Computed values

formula & symmetry & method & enthalpy of formation [eV per atom] \\
\hline
Ba2Pd(AsO4)2 & C2/m & r²SCAN & -2.01 \\